Calculated properties

low-density amorphous structure of InGaZnO4 at 5.53 grams per cubic centimetre, O atom (bonded to 2 In and 1 Ga at 1.83 to 2.14 Å), undefected host, quenched structure no. 5 by r2SCAN with semicore states (remark: such values missed their lab check; a learned potential made the glass) -> oxygen-17 quadrupolar coupling C_Q 3.78 MHz